Simulation summary

According to G0W0 with spin-orbit coupling, ordered CdSnAs₀.₅P₁.₅ [C2] has a calculated band gap of 0.84 eV.